First-principles data

At the DFT-r2SCAN level, Sn6SiO8 (P63mc) shows a net moment of 0.00 μB per atom.
According to r2SCAN with independent particles and r2SCANh's gap, at long wavelengths, Al₂SiSe (I4̄2d, no. 122) (gap: own, wavelength: 589, thickness: 500) has a long-wave refractive index by independent particles of 2.914 and a long-wave birefringence by independent particles of 0.045.
At the DFT-r2SCAN level, LaVO3 (Pnma) shows an energy of formation of -3.29 eV per atom.
According to DFT-r2SCAN, Ni₃As₂ (trinickel diarsenide) (Ibam, no. 72) has a volume of 13.2 Å³ per atom.
At the r2SCANh level, CaMo₂O₄ (I4̄m2, no. 119) shows a largest atomic moment of 1.40 μB and a magnetisation of 0.00 T.
According to an optimally tuned hybrid (PBE-based), HgZnS2 (R3m) has a tuned share of exact exchange at short range of 25.0 % and a spread of the Wannier function that it's tuned on of 2.31 Å².
According to strained cells' levels (r2SCAN, without spin-orbit coupling), AgZnGaTe₃ (Cm, no. 8) has an electrons' deformation potential of 5.4 eV.
According to r2SCAN+rVV10, AgMgGaTe₃ (Cm, no. 8) has a density of 5.17 g/cm³, an energy above competing phases of 31 meV/atom and a cohesive energy of 3.10 eV/atom.